r2SCAN gives the (3 1 2) GeNb4Ni surface (I422) (nonmagnetic calculation) a surface energy of 2.5 J/m².
r2SCAN+DMFT at 600 K, paramagnetic predicts that TbCuO3 (Pnma) (double counting: following, kelvin: 600) (remark: 4f levels left out; 4f moments left out) has a paramagnet's gap by DMFT of 0.0 eV, a mass enhancement by DMFT of 1.28, an electronic heat capacity coefficient γ by DMFT, per formula unit of 2.9 mJ/(mol K²), a paramagnet's largest lasting local moment along one axis by DMFT of 0.11 μB and a largest instantaneous local moment along one axis by DMFT of 0.92 μB.
r2SCAN gives Ba2HgTe3 (Pnma) a formation energy of -1.5 eV per atom.
r2SCAN gives the (1 0 0) Ga3Ge8K3Sn12 surface (Pm-3n) a surface energy of 0.7 J/m².